Crystal	Symmetry	Case	Theory	Remark	Result
rutile (TiO$_{2}$)	-	substitutional Fe on the Ti site, charge -2, spin 2, about D2h symmetry	r²SCAN on HSE06 geometries	-	total spin population on the Fe atoms 3.70 electrons; total spin population on the O atoms 0.30 electrons; total spin population on the Ti atoms 0.00 electrons
sinoite (Si$_{2}$N$_{2}$O)	-	substitutional Fe on the Si site, charge 0, spin 2, about C1 symmetry	r²SCAN on HSE06 geometries	-	total spin population on the Fe atoms 3.33 electrons; total spin population on the N atoms 0.40 electrons; total spin population on the O atoms 0.17 electrons; total spin population on the Si atoms 0.10 electrons
monoclinic HfO$_{2}$	P2$_{1}$/c	substitutional Fe on the Hf site, charge +1, spin 5/2, about C1 symmetry	PBEsol on HSE06 geometries	not a gapped ground state in this method	total spin population on the Fe atoms 3.25 electrons; total spin population on the Hf atoms 0.01 electrons; total spin population on the O atoms 1.74 electrons
HfZrO$_{4}$ (hafnium zirconium oxide)	Pc	substitutional Fe on the Hf site, polar orthorhombic phase, Hf and Zr in alternate (001) planes, charge -1, spin 5/2, about C1 symmetry	r²SCAN on HSE06 geometries	-	total spin population on the Fe atoms 4.20 electrons; total spin population on the Hf atoms 0.02 electrons; total spin population on the O atoms 0.76 electrons; total spin population on the Zr atoms 0.03 electrons
wurtzite GaN	P6$_{3}$mc	substitutional Fe on the Ga site neighboring H in an interstitial position, charge +1, spin 5/2, about C3v symmetry	DD-PBE0 on HSE06 geometries	-	total spin population on the Fe atoms 3.92 electrons; total spin population on the Ga atoms 0.11 electrons; total spin population on the H atoms 0.04 electrons; total spin population on the N atoms 0.94 electrons
rutile SnO$_{2}$	P4$_{2}$/mnm	substitutional Fe on the Sn site, charge 0, spin 2, about D2h symmetry	DD-PBE0 on HSE06 geometries	-	total spin population on the Fe atoms 3.74 electrons; total spin population on the O atoms 0.22 electrons; total spin population on the Sn atoms 0.04 electrons
alpha-quartz SiO2	P3221	Fe on Si's site, charge +1, spin 3/2, about C2 symmetry	PBEsol on HSE06 geometries	-	total spin population on the Fe atoms 2.20 electrons; total spin population on the O atoms 0.74 electrons; total spin population on the Si atoms 0.06 electrons
diamond cubic Si	-	Fe on a lattice site, charge +1, spin 3/2, about Cs symmetry	HSE	not fully relaxed; may be spin-contaminated; not a gapped ground state in this method; sensitive to the k-mesh	total spin population on the Fe atoms 3.07 electrons; total spin population on the Si atoms -0.07 electrons
beta-Si$_{3}$N$_{4}$	P6$_{3}$/m	substitutional Fe on the Si site, charge -2, spin 2, about Cs symmetry	r²SCAN on HSE06 geometries	-	total spin population on the Fe atoms 3.49 electrons; total spin population on the N atoms 0.42 electrons; total spin population on the Si atoms 0.10 electrons
zincblende SiGe	-	Fe in an interstitial position, an ordered alloy, charge +1, spin 3/2, about C3v symmetry	PBEsol on HSE06 geometries	-	total spin population on the Fe atoms 2.16 electrons; total spin population on the Ge atoms 0.34 electrons; total spin population on the Si atoms 0.51 electrons